First-principles data

a-InGaZnO4 (cooling rate 270 K/ps), Zn atom (bonded to 4 O; 3.61 Å from the defect) at interstitial H (charge -1; as H on metal; nearest metals Zn at 1.7 Å, In at 1.9 Å, Ga at 2.9 Å, In at 3.1 Å and Ga at 3.5 Å)
functional: r2SCAN
remark: such values missed their lab check; a learned potential made the glass; usually not the lowest form at this charge; includes a lasting rearrangement of the glass
⁶⁷Zn quadrupole coupling constant (C_Q): 42.6 MHz
electric field gradient asymmetry parameter: 0.57